Simulation summary

PET-OMat-S (machine-learned potential) predicts that Ni2PCl [P3m1] (remark: without LO-TO splitting) has a highest Γ-point phonon frequency of 421 cm-1. PET-OMat-S (machine-learned potential) gives NbMoN2 [R-3m] (remark: without LO-TO splitting) a highest Γ-point phonon frequency of 518 cm-1.